Simulation summary

At the PBEsol on r2SCAN geometries level, Ca in solid solution in Pd2Si (P-62m) (rich limits set by the pure elements or spontaneous vacancies, ignoring other compounds) (remark: the same calculation in r2SCAN missed its lab check; this route is in doubt) shows a Pd-rich equilibrium activation enthalpy of diffusion via V_Pd, with its most stable site as the zero of energy of 3.88 eV and an activation energy for Pd-vacancy-mediated diffusion at equilibrium under Si-rich conditions, referenced to the most stable site of 1.68 eV.